DFT results

HSE06 hybrid DFT predicts that a (100)-oriented surface of CoFePt2 (No. 139) (9.4 Å thick) (remark: doubtful: it includes the strain energy of another functional's geometry) has a surface energy of 2.28 J m⁻².
HSE06 hybrid DFT gives a (101)-oriented surface of B2Ta3 (No. 127) (7.2 Å thick) (remark: doubtful: it includes the strain energy of another functional's geometry) a surface energy of 3.96 J m⁻².
HSE06 hybrid DFT predicts that a (010)-oriented surface of Al4CoCu2 (No. 8) (4.1 Å thick) (remark: doubtful: it includes the strain energy of another functional's geometry) has a surface energy of 1.31 J m⁻².
MACE-MPA-0 (machine-learned potential) predicts that a (001)-oriented surface of Rb2Se5V (No. 5) (14.8 Å thick) (remark: not the ground state) has a surface energy of 0.16 J m⁻².